Task: estimate the DFT-PBEsol result for a neutral hydrogen interstitial in LaYH2O4 (Pm) (calculated in a cell of 32 atoms).
Answer: net spin magnetic moment per cell 1 μ_B and maximum local spin moment 0.251 μ_B

Task: estimate the DFT-PBEsol result for a neutral vacant zirconium site in Li2ZrTeO6 (R3) (calculated in a cell of 40 atoms).
Answer: net spin magnetic moment per cell 4.001 μ_B and maximum local spin moment 0.564 μ_B

Task: estimate the DFT-PBEsol result for an indium-for-zinc substitution in ordered ZnSe0.25S0.75 (P-43m) (1 of 16 replaced).
Answer: net spin magnetic moment per cell 0.926 μ_B and maximum local spin moment 0.147 μ_B

Task: estimate the DFT-PBE result for a bromine-for-selenium substitution (next to 3 W) in WMo3Se2Te6 (P3m1) (1 of 6 replaced) (remark: doubtful).
Answer: net spin magnetic moment per cell 0.000 μ_B and maximum local spin moment 0.000 μ_B

Q: What does PBE+D3(BJ) give for neutral antisite sulfur on the chlorine sublattice in NbS2Cl2 (C2/m) (calculated in a cell of 30 atoms)?
A: The net spin magnetic moment per cell is 1 μ_B and the maximum local spin moment is 0.321 μ_B.

Task: estimate the DFT-PBE result for an iodine-for-sulfur substitution (next to 1 Pt and 2 Zr) in a sheet of ZrPtS2Se2 (8.33% I-doped).
Answer: net spin magnetic moment per cell 1 μ_B and maximum local spin moment 0.218 μ_B

Q: What does r2SCAN+rVV10 give for C substituting for N (site 1 of 2) in orthorhombic MgGeN2 (Pna21) (1 in 16)?
A: The net spin magnetic moment per cell is 1 μ_B and the maximum local spin moment is 0.367 μ_B.

Q: What does DFT-PBE give for a neutral vacant aluminum site (site 3 of 3) in ScAl3O6 (R3) (calculated in a cell of 40 atoms)?
A: The net spin magnetic moment per cell is 3 μ_B and the maximum local spin moment is 0.265 μ_B.

Task: estimate the DFT-PBE result for a neutral vacant lithium site (site 2 of 4) in Li4Nb3Mn3Te2O16 (Cm) (calculated in a cell of 28 atoms) (remark: not the ground state).
Answer: net spin magnetic moment per cell 15 μ_B and maximum local spin moment 4.009 μ_B

Q: What does DFT-PBEsol give for a fluorine-for-oxygen substitution (site 5 of 6) in ordered Hf0.25Ti0.75O2 (Amm2) (3.12% F-doped) (remark: doubtful: the moment doesn't fit the electron count, so bands are partly filled on this k-mesh)?
A: The net spin magnetic moment per cell is 0.896 μ_B and the maximum local spin moment is 0.204 μ_B.

Q: What does DFT-PBE give for an oxygen-for-nitrogen substitution in layered hexagonal AlN (1 of 24 replaced) (remark: doubtful)?
A: The net spin magnetic moment per cell is 0.259 μ_B and the maximum local spin moment is 0.009 μ_B.

Q: What does rVV10 give for a phosphorus-for-carbon substitution in beta-SiC (1 of 16 replaced) (remark: doubtful)?
A: The net spin magnetic moment per cell is 0.327 μ_B and the maximum local spin moment is 0.003 μ_B.

Task: estimate the DFT-PBEsol result for a neutral vacant tin site in ordered Sn0.5Si0.5O2 (P-42_1m) (calculated in a cell of 24 atoms) (remark: doubtful: the cell isn't fully relaxed).
Answer: net spin magnetic moment per cell 2.399 μ_B and maximum local spin moment 0.366 μ_B

Task: estimate the DFT-r2SCAN result for a silicon-for-phosphorus substitution (site 1 of 2) in AgMnPO4 (P-1) (1 of 4 replaced).
Answer: net spin magnetic moment per cell 19 μ_B and maximum local spin moment 4.466 μ_B

Q: What does DFT-PBEsol give for a neutral vacant aluminum site (site 1 of 3) in ordered Al1.5Ga0.5O3 (R3) (calculated in a cell of 40 atoms)?
A: The net spin magnetic moment per cell is 3 μ_B and the maximum local spin moment is 0.345 μ_B.

Q: What does r2SCAN+D3(BJ)-ATM give for neutral antisite phosphorus on the titanium sublattice in a sheet of TiPBr (calculated in a cell of 36 atoms)?
A: The net spin magnetic moment per cell is 0.995 μ_B and the maximum local spin moment is 0.087 μ_B.